DFT results

DFT (r2SCAN) predicts that Cu2Co3La in P6/mmm has a net spin moment of 0.68 μB/atom.

rVV10 gives V4I3Br5 in Cm (remark: not the ground state) a net spin moment of 1.00 μB/atom.

Experiment gives Co0.6Ni0.4 (alloy, Fm-3m) a saturation moment per atom of 1.33 μB. MS1 predicts that Co3Ni2 in I4/mmm has a net spin moment of 1.36 μB/atom.

r²SCAN+SOC gives Mn3Pt in Pm-3m a net spin moment of 2.36 μB/atom.

In the lab, Fe2B (I4/mcm) shows a saturation moment per atom of 1.28 μB (Al2Cu type, bulk magnetic measurements). SOGGA gives CuAl2-type iron hemiboride a net spin moment of 1.09 μB/atom.

DFT-PBEsol gives Ni4CoFe in Pmm2 a net spin moment of 1.11 μB/atom.

DFT-PBEsol gives FeMn3Sc2 in R-3m a net spin moment of 0.38 μB/atom.

DFT (r2SCAN) predicts that LiY2RuO6 in P21/c (remark: not the ground state) has a net spin moment of 0.30 μB/atom.

DFT-PBEsol predicts that CaFe2Si2 in I4/mmm (+2% uniaxial strain along [100], other dimensions held) has a net spin moment of 0.25 μB/atom.

optB86b-vdW predicts that Ga2Fe2S5 in P-3m1 (uniaxial ε_[11-20] = +2.4%, ε⊥ = 0) (remark: not the ground state) has a net spin moment of 0.82 μB/atom.

hybrid DFT (HSE06) gives Co2Mn in Fd-3m a net spin moment of 2.64 μB/atom.

BEEF-vdW gives vanadium(IV) oxide in P6_3mc a net spin moment of 0.33 μB/atom.